crystal; system; theory; average effective coordination number of Ca; mean Ca bond length [angstrom]; average effective coordination number of Hf; mean Hf bond length [angstrom]; average effective coordination number of Zr; mean Zr bond length [angstrom]
Ca-doped polar orthorhombic Hf0.5Zr0.5O2 (Pca2₁) with Ca on 6.25% of cation sites and charge-compensating vacancies on 3.12% of O sites; film constrained in plane to the (001) net of the polar phase, biaxially strained by -2%, own lowest-energy orientation, alloy modeled by one Hf15Zr15Ca2O62 SQS; r2SCAN+rVV10; 5.9; 2.307; 6.6; 2.122; 6.5; 2.135